Relaxed structures from a DFT study of As substituting for Si at the coincidence interface of B20 CoSi(001) with Ti(0001)

They can include metastable forms and reference structures, such as a clean host or a free molecule. Learned potentials proposed many of the starting structures, and made any amorphous part.

A slab (AsCo72Si71Ti60, net moment 21.2 μB), relaxed in r2SCAN with the first 39 atoms held:
204
Lattice="8.7644 0 0 -4.3822 13.1466 0 0 0 33.56" pbc="T T F"
Ti 4.428 11.947 12.849
Ti 0.111 4.222 12.916
Ti 4.551 6.603 12.919
Ti 4.497 1.356 13.08
Ti 0.084 9.249 13.068
Ti 2.911 4.484 13.382
Ti -1.334 6.698 13.352
Ti -2.708 9.281 13.414
Ti 7.466 1.507 13.534
Ti 1.796 1.921 13.504
Ti 6.134 4.07 13.548
Ti 3.014 9.566 13.54
Ti 1.827 7.018 13.574
Ti 1.752 12.111 13.559
Ti -1.797 12.254 13.624
Si -0.18 3.221 15.232
Si 4.22 3.202 15.201
Co 0.727 5.451 15.152
Co 5.112 5.558 15.16
Si 4.209 7.787 15.181
Co 0.829 9.996 15.248
Co 0.681 0.978 15.3
Co 5.21 1.097 15.277
Si -0.12 7.792 15.267
Co 5.079 10.062 15.31
Si 4.046 12.08 15.295
Si -0.081 12.095 15.434
Si 2.914 1.052 15.899
Si -1.48 5.448 15.858
Si 2.891 5.506 15.888
Si -1.456 9.915 15.897
Co 2.01 3.299 16.046
Co -2.36 7.752 16.024
Co 6.377 3.297 16.123
Co 2.012 7.764 16.122
Si 7.277 1.048 16.164
Si 2.903 9.891 16.159
Co -2.349 12.098 16.213
Co 1.991 12.1 16.318
Ti 5.705 0.491 6.546
Ti 4.419 2.985 6.55
Ti 1.334 3.103 6.511
Ti 0.041 5.63 6.518
Ti 5.709 5.733 6.5
Ti 4.402 8.276 6.531
Ti 1.31 8.394 6.522
Ti -3.072 11.032 6.546
Ti 0.016 0.374 6.559
Ti -0.003 10.913 6.573
Ti 2.995 0.576 6.846
Ti 7.38 3.212 6.822
Ti 2.995 5.842 6.833
Ti -1.397 8.486 6.837
Ti 2.965 11.114 6.87
Ti 2.923 3.812 8.64
Ti -1.466 6.447 8.616
Ti 7.285 1.191 8.664
Ti 1.276 1.521 8.723
Ti 5.656 4.147 8.717
Ti 1.262 6.804 8.694
Ti 2.907 9.075 8.66
Ti -3.117 9.431 8.712
Ti -1.491 11.727 8.709
Ti 1.233 12.06 8.758
Ti 4.553 1.542 9.046
Ti 0.187 4.185 8.985
Ti 4.595 6.81 8.977
Ti 0.169 9.467 9.046
Ti 4.542 12.066 9.052
Ti 2.837 5.694 10.829
Ti 7.205 3.01 10.928
Ti -1.581 8.262 10.909
Ti 2.744 10.91 10.914
Ti 2.8 0.409 11.008
Ti 6.25 0.415 11.146
Ti 1.845 3.098 11.075
Ti 6.257 5.614 11.08
Ti 0.2 6.15 11.116
Ti 1.825 8.333 11.123
Ti -2.557 10.915 11.139
Ti 0.168 0.892 11.168
Ti 4.497 3.49 11.217
Ti 4.471 8.74 11.162
Ti 0.088 11.41 11.272
Co 4.208 6.796 17.34
Co -0.154 2.4 17.425
Co 4.192 2.366 17.384
Si 0.703 4.635 17.389
Si 5.064 4.641 17.399
Co -0.187 6.769 17.354
Si 5.097 9.034 17.445
Si 0.698 0.236 17.531
Si 0.688 9.017 17.477
Co -0.198 11.128 17.489
Co 4.214 11.191 17.509
Si 5.06 0.257 17.55
Si 2.066 2.445 18.241
Si 2.067 6.809 18.226
Si 6.439 6.814 18.187
Si 6.437 2.444 18.281
Co -1.436 4.572 18.283
Co 2.941 4.585 18.272
Co -1.449 8.949 18.324
Co 2.948 8.953 18.348
Si -2.322 11.183 18.32
Co 2.942 0.195 18.368
Co 7.321 0.206 18.409
Si 2.07 11.192 18.375
Co 0.749 1.139 19.634
Co 5.11 1.136 19.642
Si -0.129 3.275 19.649
Si 4.243 3.275 19.638
Co 0.737 5.498 19.562
Co 5.125 5.504 19.557
Si -0.134 7.626 19.632
Si 4.263 7.632 19.635
Co 0.735 9.863 19.635
Co 5.123 9.866 19.632
Si -0.136 12.021 19.707
Si 4.259 12.028 19.713
Si -1.5 5.455 20.435
Si 2.885 5.455 20.435
Si 2.875 1.078 20.498
Si 7.259 1.079 20.511
Co 2.015 3.322 20.509
Co 6.39 3.318 20.514
Co -2.37 7.68 20.503
Co 2.008 7.679 20.505
Si -1.497 9.818 20.484
Si 2.887 9.818 20.499
Co -2.368 12.072 20.554
Co 2.008 12.074 20.572
Co -0.183 2.401 21.804
Co 4.196 2.404 21.801
Si 0.689 4.637 21.831
Si 5.07 4.638 21.83
Co -0.184 6.766 21.786
Co 4.201 6.766 21.784
Co -0.184 11.146 21.829
Co 4.196 11.149 21.833
Si 0.688 0.251 21.874
Si 5.064 0.253 21.876
Si 0.693 9 21.859
Si 5.079 9.002 21.857
Si 2.063 6.817 22.646
Si 6.444 6.819 22.647
Co 2.929 0.203 22.741
Si 2.056 2.447 22.661
Si 6.436 2.449 22.663
Co -1.452 4.587 22.704
Co 2.929 4.588 22.703
Co -1.452 8.962 22.728
Co 2.932 8.958 22.725
Si -2.319 11.202 22.684
Si 2.061 11.202 22.702
Co 7.308 0.198 22.751
Co 0.746 1.133 24.008
Co 5.13 1.134 24.009
Co 0.75 5.511 23.981
Co 5.13 5.513 23.982
Co 0.752 9.886 24.013
Co 5.133 9.89 24.005
Si -0.143 3.275 24.059
Si 4.239 3.277 24.053
Si -0.141 7.641 24.054
Si 4.246 7.645 24.055
Si -0.135 12.026 24.091
Si 4.241 12.03 24.092
Si 2.87 1.072 24.885
Si 7.255 1.075 24.884
Co 1.99 3.3 24.884
Co 6.373 3.302 24.883
Si -1.511 5.447 24.865
Si 2.876 5.444 24.866
Co -2.388 7.673 24.883
Co 1.996 7.667 24.881
Si -1.503 9.83 24.893
Si 2.88 9.823 24.882
Co -2.385 12.049 24.906
Co 1.997 12.047 24.971
Co -0.15 2.372 26.167
Co 4.226 2.391 26.159
Co -0.154 6.729 26.155
Co 4.231 6.743 26.156
Co -0.138 11.121 26.204
Co 4.233 11.124 26.188
Si 0.734 0.232 26.418
Si 5.085 0.278 26.381
Si 0.727 4.598 26.433
Si 5.11 4.61 26.431
Si 0.699 8.934 26.376
Si 5.11 8.966 26.427
Co 2.914 0.171 27.011
Co 7.304 0.219 27.023
Co 2.914 4.544 26.997
Co -1.467 4.552 26.999
Si 2.086 6.73 27.042
Si 6.468 6.745 27.047
Co -1.472 8.909 27.012
Co 2.906 8.892 26.999
Si 2.089 2.38 27.052
Si 6.469 2.405 27.056
Si -2.285 11.128 27.075
As 2.135 11.143 27.335

A slab (AsCo72Si71Ti60, net moment 19.5 μB), relaxed in r2SCAN with the first 39 atoms held:
204
Lattice="8.7644 0 0 -4.3822 13.1466 0 0 0 33.56" pbc="T T F"
Ti 4.428 11.947 12.849
Ti 0.111 4.222 12.916
Ti 4.551 6.603 12.919
Ti 4.497 1.356 13.08
Ti 0.084 9.249 13.068
Ti 2.911 4.484 13.382
Ti -1.334 6.698 13.352
Ti -2.708 9.281 13.414
Ti 7.466 1.507 13.534
Ti 1.796 1.921 13.504
Ti 6.134 4.07 13.548
Ti 3.014 9.566 13.54
Ti 1.827 7.018 13.574
Ti 1.752 12.111 13.559
Ti -1.797 12.254 13.624
Si -0.18 3.221 15.232
Si 4.22 3.202 15.201
Co 0.727 5.451 15.152
Co 5.112 5.558 15.16
Si 4.209 7.787 15.181
Co 0.829 9.996 15.248
Co 0.681 0.978 15.3
Co 5.21 1.097 15.277
Si -0.12 7.792 15.267
Co 5.079 10.062 15.31
Si 4.046 12.08 15.295
Si -0.081 12.095 15.434
Si 2.914 1.052 15.899
Si -1.48 5.448 15.858
Si 2.891 5.506 15.888
Si -1.456 9.915 15.897
Co 2.01 3.299 16.046
Co -2.36 7.752 16.024
Co 6.377 3.297 16.123
Co 2.012 7.764 16.122
Si 7.277 1.048 16.164
Si 2.903 9.891 16.159
Co -2.349 12.098 16.213
Co 1.991 12.1 16.318
As 2.357 9.893 5.022
Ti 4.176 8.387 6.39
Ti 1.342 3.09 6.525
Ti -0.027 5.562 6.52
Ti 5.661 5.809 6.497
Ti 1.179 8.216 6.472
Ti 0.197 10.813 6.523
Ti -3.04 11.011 6.493
Ti 0.111 0.369 6.568
Ti 5.728 0.429 6.574
Ti 4.437 2.98 6.551
Ti 3.04 0.559 6.891
Ti 7.371 3.181 6.86
Ti 2.968 5.806 6.858
Ti -1.499 8.52 6.892
Ti 3.028 11.218 7.037
Ti 2.939 3.794 8.648
Ti -1.462 6.438 8.622
Ti 7.308 1.141 8.662
Ti 1.292 1.536 8.743
Ti 5.651 4.186 8.705
Ti 1.234 6.78 8.712
Ti 2.836 9.048 8.701
Ti 5.539 9.452 8.695
Ti -1.487 11.649 8.664
Ti 1.172 12.076 8.811
Ti 0.199 4.173 9.001
Ti 4.592 6.84 8.953
Ti 4.599 1.565 9.064
Ti 0.164 9.468 9.059
Ti 4.617 12.11 9.107
Ti 2.837 5.698 10.819
Ti 7.199 3.011 10.909
Ti -1.601 8.263 10.878
Ti 2.75 10.908 10.88
Ti 2.812 0.394 10.975
Ti 1.864 3.103 11.088
Ti 6.251 5.618 11.085
Ti 0.193 6.151 11.124
Ti 1.818 8.333 11.134
Ti -2.534 10.907 11.142
Ti 6.274 0.415 11.169
Ti 0.187 0.917 11.191
Ti 4.504 3.5 11.227
Ti 4.465 8.748 11.165
Ti 0.097 11.412 11.289
Co 4.207 6.796 17.34
Co -0.154 2.401 17.425
Co 4.192 2.366 17.384
Si 0.703 4.636 17.389
Si 5.064 4.642 17.399
Co -0.188 6.769 17.356
Si 5.096 9.034 17.445
Si 0.698 0.236 17.53
Si 5.06 0.257 17.549
Si 0.688 9.017 17.479
Co -0.199 11.127 17.489
Co 4.213 11.19 17.509
Si 2.066 2.446 18.239
Si 2.067 6.81 18.227
Si 6.438 6.815 18.188
Si 6.437 2.444 18.28
Co -1.435 4.573 18.284
Co 2.941 4.586 18.273
Co -1.449 8.948 18.325
Co 2.947 8.952 18.35
Si -2.322 11.181 18.32
Co 2.942 0.195 18.367
Co 7.321 0.206 18.407
Si 2.069 11.191 18.375
Co 0.751 1.14 19.631
Co 5.11 1.136 19.64
Si -0.128 3.276 19.648
Si 4.243 3.276 19.637
Co 0.737 5.501 19.563
Co 5.124 5.505 19.557
Si -0.134 7.628 19.636
Si 4.262 7.632 19.638
Co 0.736 9.862 19.638
Co 5.121 9.864 19.633
Si -0.135 12.021 19.706
Si 4.258 12.026 19.712
Si -1.501 5.458 20.437
Si 2.885 5.457 20.437
Si 2.875 1.078 20.495
Si 7.259 1.082 20.504
Co 2.015 3.324 20.51
Co 6.39 3.321 20.512
Co -2.371 7.68 20.506
Co 2.009 7.683 20.514
Si -1.499 9.816 20.485
Si 2.886 9.816 20.504
Co -2.371 12.07 20.552
Co 2.01 12.074 20.572
Co -0.184 2.4 21.802
Co 4.195 2.405 21.799
Si 0.69 4.64 21.831
Si 5.069 4.641 21.83
Co -0.187 6.768 21.791
Co 4.196 6.768 21.79
Co -0.187 11.145 21.823
Co 4.19 11.143 21.835
Si 0.693 0.251 21.869
Si 5.064 0.252 21.874
Si 0.694 9.003 21.867
Si 5.072 8.999 21.861
Co 2.929 0.205 22.734
Co 7.318 0.209 22.735
Si 2.059 2.45 22.66
Si 6.434 2.452 22.659
Co -1.453 4.59 22.705
Co 2.931 4.59 22.705
Si 2.064 6.827 22.657
Si 6.44 6.822 22.653
Co -1.453 8.958 22.729
Si -2.317 11.203 22.683
Si 2.06 11.208 22.709
Co 2.934 8.974 22.757
Co 0.747 1.137 23.997
Co 5.122 1.136 24
Co 0.749 5.515 23.979
Co 5.123 5.517 23.982
Co 0.746 9.89 24.011
Co 5.133 9.896 23.994
Si -0.142 3.277 24.058
Si 4.236 3.275 24.056
Si -0.142 7.648 24.067
Si 4.239 7.657 24.072
Si -0.14 12.022 24.094
Si 4.236 12.032 24.093
Si 2.873 1.068 24.887
Si 7.257 1.086 24.856
Co 1.989 3.298 24.879
Co 6.372 3.301 24.876
Si -1.517 5.448 24.862
Si 2.874 5.442 24.872
Co -2.396 7.675 24.891
Co 1.996 7.67 24.894
Si -1.505 9.834 24.89
Co -2.377 12.059 24.886
Co 1.995 12.076 24.935
Si 2.818 9.883 24.981
Co -0.147 2.365 26.162
Co 4.232 2.379 26.164
Co -0.16 6.72 26.154
Co 4.225 6.743 26.168
Co -0.155 11.095 26.21
Co 4.277 11.141 26.153
Si 0.735 0.21 26.428
Si 5.085 0.236 26.374
Si 0.729 4.588 26.434
Si 5.11 4.601 26.435
Si 0.693 8.919 26.401
Si 5.098 9.001 26.416
Co 2.915 0.161 27.017
Co 7.295 0.153 26.956
Si 2.09 2.37 27.048
Si 6.471 2.387 27.04
Co -1.465 4.544 26.985
Co 2.917 4.533 26.995
Si 6.464 6.737 27.047
Co -1.481 8.907 27.008
Co 2.9 8.876 27.049
Si 2.067 6.705 27.058
Si -2.299 11.122 27.065

A slab (AsCo72Si71Ti60, net moment 17.9 μB), relaxed in r2SCAN with the first 39 atoms held:
204
Lattice="8.7644 0 0 -4.3822 13.1466 0 0 0 33.56" pbc="T T F"
Ti 4.428 11.947 12.849
Ti 0.111 4.222 12.916
Ti 4.551 6.603 12.919
Ti 4.497 1.356 13.08
Ti 0.084 9.249 13.068
Ti 2.911 4.484 13.382
Ti -1.334 6.698 13.352
Ti -2.708 9.281 13.414
Ti 7.466 1.507 13.534
Ti 1.796 1.921 13.504
Ti 6.134 4.07 13.548
Ti 3.014 9.566 13.54
Ti 1.827 7.018 13.574
Ti 1.752 12.111 13.559
Ti -1.797 12.254 13.624
Si -0.18 3.221 15.232
Si 4.22 3.202 15.201
Co 0.727 5.451 15.152
Co 5.112 5.558 15.16
Si 4.209 7.787 15.181
Co 0.829 9.996 15.248
Co 0.681 0.978 15.3
Co 5.21 1.097 15.277
Si -0.12 7.792 15.267
Co 5.079 10.062 15.31
Si 4.046 12.08 15.295
Si -0.081 12.095 15.434
Si 2.914 1.052 15.899
Si -1.48 5.448 15.858
Si 2.891 5.506 15.888
Si -1.456 9.915 15.897
Co 2.01 3.299 16.046
Co -2.36 7.752 16.024
Co 6.377 3.297 16.123
Co 2.012 7.764 16.122
Si 7.277 1.048 16.164
Si 2.903 9.891 16.159
Co -2.349 12.098 16.213
Co 1.991 12.1 16.318
As -2.042 9.511 4.903
Ti 4.624 8.402 6.348
Ti -0.2 10.834 6.441
Ti 5.621 0.414 6.505
Ti 4.458 2.962 6.549
Ti 1.33 3.083 6.495
Ti 0.098 5.624 6.542
Ti 5.749 5.724 6.506
Ti 1.352 8.416 6.524
Ti -0.091 0.408 6.556
Ti -3.129 11.1 6.562
Ti 3.02 5.877 6.843
Ti 2.936 0.601 6.881
Ti 7.374 3.239 6.866
Ti 2.887 11.124 6.911
Ti -1.382 8.341 6.984
Ti 2.911 3.794 8.613
Ti 2.974 9.078 8.615
Ti 7.213 1.172 8.659
Ti 1.214 1.522 8.73
Ti 5.611 4.154 8.737
Ti -1.443 6.343 8.68
Ti 1.271 6.824 8.705
Ti -1.487 11.714 8.729
Ti 1.181 12.054 8.74
Ti -3.108 9.475 8.763
Ti 4.644 6.858 8.933
Ti 0.217 4.177 9.009
Ti 0.23 9.474 9.048
Ti 4.534 1.544 9.062
Ti 4.524 12.089 9.078
Ti 2.864 5.691 10.798
Ti 7.196 3.016 10.909
Ti -1.563 8.261 10.879
Ti 2.735 10.903 10.893
Ti 2.784 0.413 11.004
Ti 6.25 0.411 11.147
Ti 1.859 3.102 11.079
Ti 6.263 5.616 11.098
Ti 0.227 6.156 11.137
Ti 1.851 8.329 11.127
Ti 0.162 0.912 11.183
Ti 4.5 3.491 11.23
Ti 4.481 8.74 11.157
Ti -2.557 10.918 11.158
Ti 0.087 11.415 11.271
Co 4.208 6.796 17.34
Co -0.154 2.401 17.425
Co 4.192 2.366 17.384
Si 0.704 4.636 17.389
Si 5.064 4.642 17.399
Co -0.188 6.77 17.356
Si 5.096 9.034 17.445
Si 0.698 0.236 17.53
Si 5.06 0.257 17.549
Si 0.688 9.017 17.479
Co -0.198 11.127 17.489
Co 4.213 11.19 17.509
Si 2.067 2.446 18.239
Si 2.067 6.81 18.227
Si 6.438 6.815 18.188
Si 6.437 2.445 18.28
Co -1.435 4.573 18.284
Co 2.941 4.586 18.273
Co -1.449 8.948 18.325
Si -2.322 11.181 18.32
Co 2.942 0.195 18.367
Co 7.322 0.206 18.407
Co 2.947 8.952 18.35
Si 2.07 11.191 18.375
Co 0.751 1.14 19.631
Co 5.11 1.136 19.64
Si -0.128 3.276 19.648
Si 4.243 3.276 19.637
Co 0.737 5.501 19.563
Co 5.124 5.505 19.557
Si -0.133 7.628 19.636
Si 4.262 7.632 19.638
Co 0.736 9.862 19.638
Co 5.121 9.864 19.633
Si -0.135 12.021 19.706
Si 4.259 12.026 19.712
Si -1.501 5.458 20.437
Si 2.885 5.457 20.436
Si 2.876 1.078 20.495
Si 7.26 1.082 20.504
Co 2.015 3.324 20.51
Co 6.39 3.321 20.512
Co -2.371 7.68 20.506
Co 2.009 7.683 20.514
Si -1.498 9.816 20.485
Si 2.886 9.816 20.504
Co -2.371 12.07 20.552
Co 2.01 12.074 20.572
Co -0.184 2.4 21.802
Co 4.196 2.405 21.799
Si 0.69 4.64 21.831
Si 5.069 4.641 21.83
Co -0.187 6.768 21.791
Co 4.196 6.768 21.79
Co -0.187 11.145 21.823
Co 4.191 11.143 21.835
Si 0.693 0.252 21.869
Si 5.064 0.252 21.874
Si 0.695 9.003 21.867
Si 5.072 8.999 21.861
Co 2.93 0.205 22.734
Co 7.318 0.209 22.735
Si 2.059 2.45 22.66
Si 6.434 2.452 22.659
Co -1.453 4.59 22.705
Co 2.931 4.59 22.705
Si 2.064 6.827 22.657
Si 6.44 6.822 22.653
Co -1.452 8.958 22.729
Si -2.317 11.203 22.683
Si 2.06 11.208 22.709
Co 2.934 8.974 22.757
Co 0.747 1.137 23.997
Co 5.122 1.136 24
Co 0.75 5.514 23.979
Co 5.123 5.517 23.982
Co 0.746 9.89 24.011
Co 5.133 9.896 23.994
Si -0.142 3.277 24.058
Si 4.236 3.275 24.056
Si -0.142 7.648 24.067
Si 4.239 7.656 24.072
Si -0.14 12.022 24.093
Si 4.236 12.032 24.093
Si 2.873 1.068 24.887
Si 7.257 1.086 24.856
Co 1.989 3.298 24.879
Co 6.372 3.301 24.876
Si -1.517 5.448 24.862
Si 2.875 5.442 24.872
Co -2.395 7.675 24.891
Co 1.996 7.67 24.895
Si -1.505 9.834 24.89
Co -2.377 12.059 24.886
Co 1.995 12.076 24.935
Si 2.818 9.883 24.981
Co -0.147 2.365 26.162
Co 4.232 2.379 26.164
Co -0.16 6.72 26.154
Co 4.225 6.742 26.168
Co -0.155 11.095 26.21
Co 4.277 11.14 26.153
Si 0.735 0.21 26.428
Si 5.085 0.236 26.374
Si 0.729 4.588 26.434
Si 5.11 4.601 26.435
Si 0.693 8.919 26.4
Si 5.099 9.001 26.417
Co 2.915 0.161 27.017
Co 7.295 0.154 26.957
Si 2.091 2.37 27.048
Si 6.471 2.387 27.04
Co -1.465 4.544 26.986
Co 2.918 4.532 26.995
Si 6.465 6.737 27.047
Co -1.481 8.907 27.008
Co 2.9 8.876 27.049
Si 2.067 6.705 27.058
Si -2.298 11.122 27.066
